{"formula": "BaMgPd", "sg": "Pnma", "xc": "DFT (PBE)", "ρ [g cm⁻³]": 5.31, "decomposition energy (negative if stable) [meV atom⁻¹]": -1, "crystal binding energy relative to isolated atoms [eV atom⁻¹]": 2.86, "DOS(E_F) [per eV per atom]": 0.43}
{"formula": "EuGdAgS3", "sg": "No. 12", "xc": "r2SCAN+rVV10", "ρ [g cm⁻³]": 6.21, "decomposition energy (negative if stable) [meV atom⁻¹]": 65, "crystal binding energy relative to isolated atoms [eV atom⁻¹]": 5.01, "DOS(E_F) [per eV per atom]": 0.10}
{"formula": "Ca2MnO3", "sg": "No. 59", "xc": "r2SCAN+U", "ρ [g cm⁻³]": 3.96, "decomposition energy (negative if stable) [meV atom⁻¹]": 18}
{"formula": "NbNCl", "sg": "No. 11", "xc": "r2SCAN+rVV10", "ρ [g cm⁻³]": 4.53, "crystal binding energy relative to isolated atoms [eV atom⁻¹]": 5.71, "DOS(E_F) [per eV per atom]": 0.16}
{"formula": "Sc2Pt5In4", "sg": "No. 164", "xc": "r2SCAN meta-GGA", "ρ [g cm⁻³]": 12.28, "decomposition energy (negative if stable) [meV atom⁻¹]": 52, "crystal binding energy relative to isolated atoms [eV atom⁻¹]": 5.04, "DOS(E_F) [per eV per atom]": 0.39}
{"formula": "Mo2CrB2H", "sg": "P4/mbm", "xc": "r2SCAN meta-GGA", "ρ [g cm⁻³]": 8.00, "decomposition energy (negative if stable) [meV atom⁻¹]": 89, "crystal binding energy relative to isolated atoms [eV atom⁻¹]": 5.18, "DOS(E_F) [per eV per atom]": 0.33}
{"formula": "AgNiCl3", "sg": "No. 161", "xc": "r2SCAN+U", "ρ [g cm⁻³]": 4.52, "decomposition energy (negative if stable) [meV atom⁻¹]": 64}
{"formula": "Li2SnO3", "sg": "C2/m", "xc": "DFT (PBE)", "ρ [g cm⁻³]": 4.84, "decomposition energy (negative if stable) [meV atom⁻¹]": -60, "crystal binding energy relative to isolated atoms [eV atom⁻¹]": 4.49, "measured": "Li2SnO3 (β, C2/c): density = 4.98 g/cm³ (single crystal, X-ray density, X-ray diffraction)"}